First-principles data

HISS predicts that V_O near the a-SiO2/a-InGaZnO4 interface (interface 1, depth 0.3 Å into a-SiO2, CN(In) = 1, CN(Si) = 1, CN(Zn) = 1) (remark: one site in one model; a nearby site is lower; a lower state of another sort isn't counted; not converged with the cell's size; the same calculation in HSE06 missed its lab check) has an ε(+2/0) − E_VBM, a-InGaZnO4 of 3.32 eV.

rev-vdW-DF2 predicts that the reaction 8 Al3Sc(s) + Sc(MeCp)3(g) → 6 Al4C3(s) + 9 ScH2(s) + 3/2 H2(g) (remark: this method missed its lab check, putting depositions too far uphill) has a ΔE_elec of reaction of -10.09 eV, a Gibbs reaction energy at 200 °C, all gases at 1 bar each of -10.74 eV, a Gibbs reaction energy at 300 °C, all gases at 1 bar each of -10.38 eV and a Gibbs reaction energy at 400 °C, all gases at 1 bar each of -10.03 eV.

transition-state theory on ωB97M-V//r2SCAN+rVV10 predicts that the reaction [C2F3O2]* + HfCp(NMe2)3 → NMe2* + [C2F3O2]Hf(C5H5)(NMe2)2 (HfCp(NMe2)3 = (cyclopentadienyl)tris(dimethylamido)hafnium) at a full inhibitor layer of CF3COOH (bound by CF3COOH + NH2* → C2O2F3* + NH3; 3.4 per nm²) on amorphous Si3N4 with 4.3 NH2 and 4.3 NH per nm² (1.16 nm² cell, gas at 10 Pa) (remark: not checked against measurements; a higher saddle may lie on the way; its edge-sharing tetrahedra may be unusually reactive; one patch of a glass that a learned potential made; the slab has a lower form; with estimated vibrations) has a log10(r_net / s⁻¹) per site at 150 °C, competing reactions neglected of -28.9, a log10(r_net / s⁻¹) per site at 250 °C, competing reactions neglected of -24.2 and a log10(r_net / s⁻¹) per site at 350 °C, competing reactions neglected of -21.0.

HSE06 on r2SCAN geometries gives an O atom (bonded to 2 Ga and 1 Zn; 2.26 Å from the defect) at interstitial H (charge +1; as a hydroxyl; nearest metals Zn at 2.4 Å, In at 2.5 Å, Ga at 2.6 Å, Ga at 2.9 Å and In at 2.9 Å) in a-In–Ga–Zn–O with cation ratio In:Ga:Zn = 3:1:2 (remark: such values missed their lab check; a learned potential made the glass; includes a lasting rearrangement of the glass) a ¹⁷O QCC (C_Q) of 5.44 MHz.

r2SCAN+rVV10 gives a vacancy of O at the 180° domain wall on (100) in tetragonal BaTiO3 (with a and b clamped to SrTiO3, charge +2, defect at (0.5, 0, 0.5) of the non-polar parent's cell, one defect per 65 Å² of wall) (remark: not checked against measurements; uncorrected for its images' field, which can attract the wall) an Eb to the domain wall (positive if attractive) of 0.002 eV and a magnitude of the energy change of the defect from one domain to the other of 0.000 eV.

PBEsol (partly with r2SCAN force constants) + T-matrix predicts that an In substitutional on Al (InAl) in alpha-Al2O3 (R-3c) (charge state q = 0) (remark: not checked against measurements) has a resonant frequency of phonon–defect scattering of 4.1 THz.

RPA@PBEsol//r2SCAN+rVV10 predicts that AlMe3 adsorbed on GaN(0001), with NH2 on three in four of the top Ga atoms and NH3 on the rest (non-dissociative adsorption, θ = 0.95 nm⁻²) (remark: not checked against measurements; the slab has an unscreened polarization field; counts from the monomer, though the vapour can be largely dimers) has an adsorption energy E_ads (negative = exothermic) of -0.88 eV.

r2SCAN-D4/SMD//B3LYP-D4 predicts that the aqueous Ga(OH)2(H2O)-AsH2 + OH⁻ reaction (Ga–As cleavage, GaAs cluster model) (1 further explicit water, etchant at 1 mol/L, hydrolysis) (remark: this method missed its lab check; the change with temperature is unreliable; the metal has fewer neighbors than in many solids, so may react far more easily than its film; the metal may hold too few waters; with so few waters the separated reactants lie too high, so the etchant seems too reactive; ωB97M-V's barriers on metals are below measured ones) has a lg(k/s⁻¹) per bond from Eyring theory at 80 °C and c(etchant) = 1 mol/L of -0.6.

r2SCAN+rVV10//rev-vdW-DF2 gives the dissociation of SiOC(CH3)(CHC(CH3)(O))* into acac* and Si* on Rh(211) (acac: acetylacetonate) (remark: not checked against measurements; the slab's lower magnetic state isn't used) a ΔE of reaction with adsorbates at infinite separation of 0.37 eV.

HSE gives an Al substitutional on Si paired with a N substitutional on O (AlSi–NO) in α-quartz SiO2 (P3_221) (charge 0, spin 1, about C1 symmetry, nucleus: O with 1 Si at 1.59 Å and 1 Al at 1.70 Å, 2.71 Å from the atom with the most spin) a ¹⁷O principal hyperfine coupling constant (smallest in magnitude) of -2.45 MHz, a ¹⁷O HFC principal value Aii (second largest in magnitude) of -3.17 MHz, a ¹⁷O HFC principal value Aii (greatest in magnitude) of -15.9 MHz and a core contribution to the ¹⁷O Fermi contact term of 3.62 MHz.

r2SCAN molecular dynamics predicts that one impact of a neutral 6.8 eV Xe atom on bare Pt(111) slab (target at 0 K, bombarded at 45° to the normal, line of incidence 0.88 and 1.29 Å from two Pt atoms in the top surface plane, depth zero at the highest host atom, negative on the vacuum side) (remark: one trajectory, not a mean) has a r(projectile–nearest atom) at t = 119.5 fs of 2.14 angstrom, a r(projectile–nearest atom) at t = 143 fs of 2.46 angstrom, a r(projectile–nearest atom) at t = 202.8 fs of 3.42 angstrom, a r(projectile–nearest atom) at t = 232.1 fs of 3.62 angstrom, a r(projectile–nearest atom) at t = 261.4 fs of 3.93 angstrom and a r(projectile–nearest atom) at t = 320.4 fs of 4.79 angstrom.

HSE06 at r2SCAN's lattice predicts that N on O's site next to O on N's site in Si2N2O (Cmc21) (charge 0, C1 symmetry) has an average distance between the defect N atom and 2 neighboring Si atoms of 1.607 angstrom and an average distance between the defect O atom and 2 neighboring Si atoms of 1.732 angstrom.

transition-state theory on r2SCAN+rVV10 predicts that one H2 molecule in hydrogenated amorphous silicon carbide (SiC:H) with 42% H (modelled as Si40C44H60) (remark: not checked against measurements; the glass is a bond-switching model; uncertain by an order of magnitude or more; a real film may be far more permeable) has a median log10 gas permeability over 5 cells (mol·m⁻¹·s⁻¹·Pa⁻¹, dilute limit, 25 °C) of -27.6, a median log10 gas permeability over 5 cells (mol·m⁻¹·s⁻¹·Pa⁻¹, dilute limit, 200 °C) of -22.2 and a median log10 gas permeability over 5 cells (mol·m⁻¹·s⁻¹·Pa⁻¹, dilute limit, 400 °C) of -19.5.

DFT-LDA predicts that wz-GaN with a cation-site Sc concentration of 8.33% (ε = +1% (biaxial), (0001) film, Ga44Sc4N48 SQS supercell, collective wurtzite-to-wurtzite inversion via the layered-hexagonal geometry) (remark: not checked against measurements) has a ferroelectric switching barrier of 458.6 meV per formula unit and an E_reversed − E_initial (dopants fixed in place) of -0.1 meV per formula unit.

ωB97M-V//ωB97X-D3(BJ) predicts that gas-phase negative ion formation via e⁻ + LuBr2 → LuBr⁻ + Br (remark: not checked against measurements) has a thermochemical threshold at 0 K of 3.40 eV.

DD-r2SCAN predicts that a C substitutional on O paired with a C substitutional on O (CO–CO) in monoclinic HfO2 (P2_1/c) (minimum-energy configuration at every charge state) (remark: its two charges lie on unlike sites or axes; not checked against measurements) has a transition level ε(+1/0) measured from the VBM of 4.25 eV, a d(ET − EV)/dp, +1/0 level of 41 meV/GPa and a pressure coefficient of EC − ε(+1/0) of -33 meV/GPa.

r2SCAN + T-matrix and Boltzmann transport predicts that a N substitutional on P (NP) in cubic AlP (neutral, defect concentration 1 × 10²⁰ cm⁻³) (remark: this method missed its lab check) has a mean phonon-defect scattering rate τ⁻¹ at 1 THz from the mass perturbation VM alone of 0.013 ns⁻¹, a mean phonon-defect scattering rate τ⁻¹ at 1.5 THz from the mass perturbation VM alone of 0.067 ns⁻¹, a mean phonon-defect scattering rate τ⁻¹ at 2 THz from the mass perturbation VM alone of 0.23 ns⁻¹, a mean phonon-defect scattering rate τ⁻¹ at 3 THz from the mass perturbation VM alone of 1.5 ns⁻¹, a mean phonon-defect scattering rate τ⁻¹ at 4 THz from the mass perturbation VM alone of 7.0 ns⁻¹ and a mean phonon-defect scattering rate τ⁻¹ at 6 THz from the mass perturbation VM alone of 19 ns⁻¹.

a collision-limit estimate on r2SCAN-D4//PBE0-D3(BJ) gives the gas-phase reaction BMe2(iBu) → BMe2 + iBu (remark: not checked against measurements) an upper-limit estimate of log10(k∞ / s⁻¹) at T = 200 °C of -22.2, an upper-limit estimate of log10(k∞ / s⁻¹) at T = 300 °C of -14.8 and an upper-limit estimate of log10(k∞ / s⁻¹) at T = 400 °C of -9.6.

r²SCAN gives a Mo(110)/a-Al2O3/Mo(110) sandwich structure (interface-1) (remark: one small model of the interface; the same calculation in HSE06 failed its lab check on electron barriers) a valence band offset between the electrode Fermi level and the oxide VBM of 2.84 eV.

DD-RSH-CAM predicts that a Ni substitutional on B (NiB) in cubic BAs (F-43m) (remark: this method missed its lab check on levels) has an emission bandwidth at 300 K for electron capture by a center of charge 0 of 0.24 eV.

ωB97M-V//ωB97X-D3(BJ) gives gaseous Ga(O)H (name: hydridooxogallium) a Ga 4p AO contribution to the excess-electron MO (optimized anion) of 32 %, a Ga 4s AO contribution to the excess-electron MO (optimized anion) of 24 %, an O 2p AO contribution to the excess-electron MO (optimized anion) of 23 %, a H 1s AO contribution to the excess-electron MO (optimized anion) of 13 %, a fraction of the relaxed anion's excess-electron orbital outside the occupied free-atom shells of 8 % and a root-mean-square orbital radius r_rms of the excess electron (relaxed anion) of 2.0 angstrom.

scalar-relativistic r2SCAN predicts that an isolated pair of neutral Ca and V atoms (lowest electronic state found, the interaction energy over the bare nuclei's repulsion) (remark: not checked against measurements) has a screening function at r = 0.5 Å of 0.0693, a screening function at r = 0.6 Å of 0.0486 and a screening function at r = 0.7 Å of 0.0324.

r²SCAN gives N on O's site next to Sb on Sn's site in rutile SnO2 (P42/mnm) (charge 0, atom: N with 1 Sb at 1.96 Å and 2 Sn at 2.03 to 2.04 Å, part of the defect) a net Bader charge on N in the ground state of -1.55 e.

r2SCAN+rVV10 predicts that pseudomorphic Ir on Al(110) (remark: this method missed its lab check on wetting; the first layer mixes with or tears the substrate; includes a change of the substrate itself) has an incremental formation energy per atom of layer 1 vs. unstrained bulk metal (negative values indicate wetting) of -1.71 eV, a Δγ for the first monolayer, bulk-metal reference of -2.43 J/m^2 and an Eb(1 ML) = (E_slab + N E_atom − EML/slab)/N of 9.29 eV.

PBEsol on r2SCAN+rVV10 geometries predicts that a perovskite SrTiO3 supercell of 4 formula units with 1 Ti replaced by Zn and 1 O removed (lowest-energy configuration found, zero stress, space group Cm, pseudocubic axes with a ≤ b ≤ c) (remark: not checked against measurements; its symmetry isn't settled) has a ⟨Z*aa⟩ of Zn of 2.99 e, an average Born dynamical charge of Zn along b of 2.78 e, a mean cc component of the Born effective charge tensor of Zn of 1.84 e, a ⟨Z*aa⟩ of O of -2.88 e, an average Born dynamical charge of O along b of -2.82 e and a mean cc component of the Born effective charge tensor of O of -2.66 e.

scalar-relativistic Hartree-Fock gives an isolated pair of neutral Lu and Au atoms (lowest electronic state found, relative to the separate atoms) (remark: not checked against measurements) a pair potential V(r) at r = 1.6 Å of 20.15 eV, a pair potential V(r) at r = 1.8 Å of 8.152 eV, a pair potential V(r) at r = 2 Å of 2.544 eV and a pair potential V(r) at r = 2.2 Å of -0.107 eV.

r2SCAN+rVV10 predicts that InMe3 adsorbed on fluorinated bixbyite Y2O3(111), with 3.1 bridging F per nm² (coverage 0.52 per nm², intact) has a net atoms-in-molecules (Bader) charge on the adsorbate of -0.10 e and a change in vacuum level on adsorption of 0.13 eV.

DFT-LDA predicts that tetragonal P42/nmc ZrO2 (epitaxially strained to the (101) plane of the polar phase at +1% biaxial strain, in its own lowest-energy orientation) (remark: not checked against measurements) has a short lattice constant of the pseudocubic cell of 5.038 angstrom, an intermediate pseudo-cubic cell parameter of 5.066 angstrom and a longest cell edge in the pseudocubic setting of 5.133 angstrom.

ωB97X-D3(BJ) gives gaseous RhBr(CO)3⁺ (doublet, cation of: bromotricarbonylrhodium) an internuclear separation R(Rh–Br) of 2.359 angstrom, a distance from the rhodium centre to a ligand carbon atom of 1.989 angstrom, a minimum bond angle θ(Br–Rh–C) of 86 degrees, a maximum Br-Rh-C angle of 159 degrees, a C-Rh-C bond angle (min.) of 94 degrees and a largest ∠C–Rh–C of 171 degrees.

r2SCAN+rVV10 predicts that polar orthorhombic (space group No. 29) Hf0.5Zr0.5O2 with Sn on 6.25% of cation sites and uncompensated V_O on 1.56% of the O sublattice (fully relaxed Hf15Zr15Sn2O63 supercell, one special quasi-random structure) has an effective CN of O of 3.4 and an average bond distance of O to its bonded neighbors of 2.136 angstrom.

transition-state theory on rev-vdW-DF2//r2SCAN+rVV10 gives the reaction Ru(tmm)(CO)3 → Ru(tmm)(CO)2* + CO* (Ru(tmm)(CO)3 = tricarbonyl(trimethylenemethane)ruthenium) at a full inhibitor layer of pyridine (bound by pyridine → C5H4N* + ½ H2; 4.5 per nm²), less one molecule per cell, on bare TiN(100) surface (cell footprint 1.78 nm², gas pressure set to 10 Pa) (remark: not checked against measurements; with estimated vibrations) an Arrhenius activation energy of the reaction from the adsorbed state at 250 °C of 1.87 eV, a log10 of the rate constant from the adsorbed state in s⁻¹ at 250 °C of -6.7, a log10 of the rate constant of the reverse reaction in s⁻¹ at 250 °C of 0.6 and a log10 of the gross forward rate per site in s⁻¹ at 250 °C, not corrected for the reverse reaction of -17.4.

harmonic transition-state theory on r2SCAN+rVV10//rev-vdW-DF2 gives the reaction CH3Br* → CH3* + Br* on Si-terminated hexagonal MoSi2(10-11) (remark: the same calculation in rev-vdW-DF2 missed its lab check on barriers; the surface itself rearranges) a log10 kb (s⁻¹ per site, unit coverages) at 300 °C of -12.6.